Computed values

Within r2SCAN, a (010)-oriented orthorhombic In2BPAs2 surface (space group No. 44) (7.8 Å slab) is found to have an electronic density of states near the Fermi level (within about 0.2 eV) of 0.121 states/eV per atom.